DFT results

B2 plutonium monotelluride
functional: HSEsol
calculated band-gap energy: 0.00 eV

Mn-Pt-Cu compound MnPtCu2 [#123], at 2.5 gigapascals
functional: HISS
calculated band-gap energy: 0.00 eV

PtSe5SF2 [P1], on the lattice of NiSe5SF2
functional: evGW@r2SCAN
calculated band-gap energy: 2.36 eV

barium tungsten titanium oxide (Ba2WTiO6) [#225]
functional: PBEsol+DMFT
calculated band-gap energy: 0.00 eV